ωB97M-V/C-PCM//B3LYP-D4 gives the NH3-facilitated splitting of the Si–N linkage of Si(OH)3-NH2 (a molecular model of silicon nitride) by water in aqueous media (3 extra explicit H2O, [etchant] = 1 M, associative pathway) (remark: this method missed its lab check; the change with temperature is unreliable; ωB97M-V's Si-N barriers are far below those from measured etch rates) a log10 of the Eyring rate constant per bond (s⁻¹) at 80 °C and 1 M etchant of 3.5.

r2SCAN-D4/SMD//B3LYP-D4 gives the aqueous cleavage of the Si-O bond of Si(OH)2-O in the ring Si(OH)2O(Si(OH)2O)2 (a cluster model of strained SiO2) by OH⁻ (3 extra explicit H2O, [etchant] = 1 M, associative pathway) (remark: this method missed its lab check; the change with temperature is unreliable) a log10 of the Eyring rate constant per bond (s⁻¹) at 80 °C and 1 M etchant of 5.2.

PBE0-D3(BJ)/SMD//B3LYP-D4 predicts that the aqueous cleavage of the Si-Si bond of SiH2(OH)-SiH2BH3⁻ (a cluster model of boron-doped silicon) by water (direct mechanism in pure water, no adduct, 3 extra explicit H2O) (remark: this method missed its lab check; the change with temperature is unreliable) has a log10 k (Eyring, per bond, k in s⁻¹, 80 °C, pure water) of -13.3 and a log10 k (Eyring, per bond, k in s⁻¹, 160 °C, pure water) of -10.2.

PBE0-D3(BJ)/SMD//B3LYP-D4 gives the Si-O bond-breaking step in wet etching of low-k OSG (modeled by the Si(CH3)3-OH cluster) by HF plus H3O⁺ in water (extra explicit H2O: 3, etchant: 1 mol/L, preassociated, pathway: direct, no adduct) (remark: this method missed its lab check; the change with temperature is unreliable) a common logarithm of the transition-state theory (TST) rate per bond per second with 1 molar pre-associated etchant at 80 °C of 2.4.